Computed values

BaSSe (010) in Cc, 4.8 Å thick film / PBEsol / surface energy 0.42 J/m²
Ta2NbN3 in P-62c, (10-10) surface, 13.6 Å film / r²SCAN (remark: doubtful: it includes the strain energy of another functional's geometry) / surface energy 3.27 J/m²